Computed values

Crystal & Space group & System & Theory & Remark & Surface energy [J/m2] \\
\hline
tetragonal Mn6 Rh1 Ru1 & P4/mmm, #123 & (100) facet & r²SCAN & - & 1.99 \\
tetragonal Ag1 As1 Cu2 Te4 & I$\bar{4}$, #82 & (110) facet & r2SCAN+rVV10 & - & 0.41 \\
cubic Al1 Pa1 Pt2 & Fm$\bar{3}$m, #225 & (110) facet & r²SCAN & perhaps lowered by a distortion & 1.08 \\
cubic Nd2 O7 Pt2 & Fd$\bar{3}$m, #227 & (211) facet & r²SCAN & - & 1.89 \\
hexagonal Au2 Y1 Zn3 & P6/mmm, #191 & (0001) facet & r²SCAN & - & 1.30 \\
orthorhombic Ge1 O4 Pb1 Sr1 & P2$_{1}$2$_{1}$2$_{1}$, #19 & (010) facet & r²SCAN & - & 0.60 \\
orthorhombic C5 Ni2 Sc4 & Pmm2, #25 & (111) facet, ISPIN = 1 & r²SCAN & - & 1.56 \\
orthorhombic Fe2 Ge2 Mn1 & Pmma, #51 & (111) facet & r²SCAN & - & 1.50 \\
PdS & P42/mmc & (100) surface & r²SCAN & - & 0.87 \\
tetragonal N1 Nb1 Zr1 & P4/nmm, #129 & (111) facet & GGA-PBEsol & - & 2.39 \\
monoclinic O2 Ti5 & C2/c, #15 & (100) facet & r²SCAN & - & 2.08 \\
La3ScO6 & R-3 & (21-31) surface & r2SCAN+rVV10 & - & 1.16 \\